Simulation summary

rock-salt lead monotelluride, -1.2% uniaxial strain along [001] by r²SCAN -> E_strain 1.989 meV per atom, tension-positive uniaxial stress -1.526 GPa
In3GaTeSe3 in #156, +1% uniaxial strain along [11-20] by PBE+D3(BJ) -> E_strain 0.446 meV per atom, tension-positive uniaxial stress 0.554 GPa
Zn5Ge in #155, +2.25% biaxial strain in the (0001) plane by GGA-PBE (remark: doubtful) -> E_strain 6.153 meV per atom
SiO2 (silicon(IV) oxide) in #180, -1% biaxial strain in the (10-10) plane by GGA-PBEsol -> E_strain 1.988 meV per atom, average in-plane stress (tensile positive) -2.073 GPa
Sn3Ge in C2/c, -1.2% biaxial strain in the (001) plane by MACE-MPA-0 (machine-learned potential) -> E_strain 1.516 meV per atom, average in-plane stress (tensile positive) -0.788 GPa
InAlAsBi in #25, +3.6% shear strain between [010] and [001] by GGA-PBEsol -> E_strain 3.420 meV per atom, σ_shear 1.035 GPa
GaBP2 in #160, +1% uniaxial strain along [0001] by GGA-PBEsol -> E_strain 1.260 meV per atom, tension-positive uniaxial stress 2.610 GPa
Y2ScAlN4 in #166, +1% biaxial strain in the (10-10) plane by LDA -> E_strain 2.816 meV per atom, average in-plane stress (tensile positive) 3.781 GPa
Zn2SnGeO6 in #146, -1.5% biaxial strain in the (10-10) plane by rigid-ion Morse (force field) -> E_strain 5.850 meV per atom, average in-plane stress (tensile positive) -6.223 GPa
InGaAl2O6 in #146, +2% uniaxial strain along [0001], other dimensions held by r2SCAN+D3(BJ) -> E_strain 4.322 meV per atom, tension-positive uniaxial stress 7.076 GPa
GeSiC2 in P3m1, +2% biaxial strain in the (0001) plane by GGA-PBE -> E_strain 13.80 meV per atom, average in-plane stress (tensile positive) 9.457 GPa
Na3NbO8 in #121, -1% biaxial strain in the (001) plane by PET-OMAD-S (machine-learned potential) -> E_strain 1.053 meV per atom, average in-plane stress (tensile positive) -1.407 GPa
ordered Sc0.6Ga0.4N in #139, +2.4% biaxial strain in the (001) plane by PET-OMat-S+D3(BJ) (machine-learned potential) -> E_strain 13.36 meV per atom, average in-plane stress (tensile positive) 7.848 GPa
Ba2TiSnO6 in #123, -1.2% biaxial strain in the (001) plane by GGA-PBEsol -> E_strain 4.378 meV per atom, average in-plane stress (tensile positive) -4.226 GPa
HfGeTe4 in Cmc21, +0.75% biaxial strain in the (010) plane by PBE+D3(BJ) -> E_strain 0.691 meV per atom, average in-plane stress (tensile positive) 0.636 GPa
ordered HgS0.5Se0.5 in #8, +0.8% biaxial strain in the (010) plane by GGA-PBEsol -> E_strain 0.743 meV per atom, average in-plane stress (tensile positive) 0.565 GPa
Ta2O5 (ditantalum pentoxide) in #25, +1.5% shear strain between [100] and [001] by SevenNet-0 (machine-learned potential) (remark: doubtful) -> E_strain 0.449 meV per atom, σ_shear 1.021 GPa
ordered Sn0.375Si0.625 in #15, -2.4% uniaxial strain along [100] by PET-OMat-S (machine-learned potential) -> E_strain 5.044 meV per atom, tension-positive uniaxial stress -2.659 GPa
La2GeBr2, sheet, +2.4% biaxial strain in its plane by TPSS -> E_strain 3.477 meV per atom, mean in-plane 2D stress (positive = tensile) 1.673 N/m
ordered Ga0.5Al0.5N in #156, +3% biaxial strain in the (0001) plane, other dimensions held by PET-OMat-S (machine-learned potential) -> E_strain 27.12 meV per atom, average in-plane stress (tensile positive) 12.13 GPa
HfCo2 in #227, -1% biaxial strain in the (001) plane by MACE-MPA-0 (machine-learned potential) -> E_strain 1.779 meV per atom, average in-plane stress (tensile positive) -2.121 GPa
Co3Pt2Ni3 in #115, +0.8% biaxial strain in the (001) plane by SevenNet-l3i5 (machine-learned potential) -> E_strain 1.372 meV per atom, average in-plane stress (tensile positive) 2.209 GPa
In2TeS in Ima2, -1.2% biaxial strain in the (001) plane by GGA-PBEsol -> E_strain 1.550 meV per atom, average in-plane stress (tensile positive) -0.739 GPa
rock-salt lead monosulfide, +1.5% uniaxial strain along [001], other dimensions held by GGA-PBEsol -> E_strain 2.527 meV per atom, tension-positive uniaxial stress 2.030 GPa
ordered Mg0.75Zn0.25O in #47, +2.25% shear strain between [001] and [100] by MACE-MPA-0 (machine-learned potential) -> E_strain 1.051 meV per atom, σ_shear 1.531 GPa
Pb2SSe in R-3m, +3% biaxial strain in the (0001) plane by TPSS -> E_strain 10.86 meV per atom, average in-plane stress (tensile positive) 2.025 GPa
PbSi7C8 in #160, +1% biaxial strain in the (0001) plane by PET-OMat-S (machine-learned potential) -> E_strain 3.176 meV per atom, average in-plane stress (tensile positive) 4.424 GPa
ScNbH2 in #47, +2.4% uniaxial strain along [100] by MACE-MPA-0 (machine-learned potential) -> E_strain 2.315 meV per atom, tension-positive uniaxial stress 2.584 GPa
B1 scandium(III) nitride, +1.5% shear strain between [001] and [110] by GGA-PBE -> E_strain 1.304 meV per atom, σ_shear 2.452 GPa
YSc2InN4 in #139, +1.5% uniaxial strain along [100] by PET-MAD-S 1.6 (machine-learned potential) -> E_strain 2.326 meV per atom, tension-positive uniaxial stress 3.872 GPa
Fe7Co5Ni2 in #65, +6.75% shear strain between [100] and [001] by MEAM (force field) -> E_strain 24.59 meV per atom, σ_shear 10.04 GPa
Ge2ZrTiO6 in #160, -1.2% uniaxial strain along [0001] by GGA-PBEsol -> E_strain 0.698 meV per atom, tension-positive uniaxial stress -1.204 GPa